## α-cristobalite SiO2(101) surface with 4.9 single silanol groups per nm², surface O atom (bonded to Si, and to Si of the adsorbate; 0.3 Å below the adsorbate-free surface's top heavy atom) beside the adsorbed product of the step O-Si(OEt)3* → O-SiH(OEt)2* + MeCH=O (earlier: Si(OEt)4 binds at O-H and loses OEt as EtOH), surface concentration Γ = 0.61 nm⁻²
r²SCAN+rVV10 results
remark: the product may have lower forms
oxygen–silicon bond length: 1.62 Å
O–Si bond length to the adsorbate: 1.61 Å